First-principles data

According to PBEsol, diffusion of the pair of substitutional B and a vacancy on Si sites along the Σ11 (113)[1-10] symmetric tilt grain boundary in fluorite NiSi2 (remark: not checked against measurements) has an E_segr vs the same defect in bulk NiSi2 (<0 = bound) of -1.05 eV.